{"compound": "2H-CuInO2", "space_group": "P63/mmc", "system": "-1.6% biaxial strain in the (11-20) plane", "method": "GGA-PBEsol", "elastic strain energy [meV/atom]": 6.254, "mean biaxial stress (tension positive) [GPa]": -4.401}
{"compound": "In4PSb3", "space_group": "P3m1", "system": "+0.8% biaxial strain in the (0001) plane", "method": "GGA-PBEsol", "density of states within about 0.2 eV of the Fermi energy [states/eV per atom]": 0.057, "elastic strain energy [meV/atom]": 1.227, "mean biaxial stress (tension positive) [GPa]": 0.750}
{"compound": "Ga3Al2PAs4", "space_group": "R3m", "system": "+1% uniaxial strain along [0001]", "method": "GGA-PBE", "average volume per atom [Å³ per atom]": 23}
{"compound": "CuAl2-type AgIn2", "system": "+2.4% (100) biaxial strain", "method": "GGA-PBEsol", "remark": "doubtful", "elastic strain energy [meV/atom]": 6.952}
{"compound": "VPtSe2Te2", "space_group": "P2/m", "method": "LDA", "net magnetic moment μ [μB/atom]": 0.2}
{"compound": "C6 Mo1 Nb1 W4", "space_group": "P-6m2, hexagonal", "system": "-1% (0001) biaxial strain", "method": "GGA-PBEsol", "lattice strain Δd/d_0 of the (0001) planes [%]": 0.380}
{"compound": "Fe1 Li5 O16 Ti6", "space_group": "Pm, monoclinic", "method": "PBE+U", "net magnetic moment μ [μB/atom]": 0.2}
{"compound": "Ge1 In4 O8", "space_group": "C2/m, monoclinic", "method": "SevenNet-l3i5+D3(BJ) (machine-learned potential)", "average volume per atom [Å³ per atom]": 14}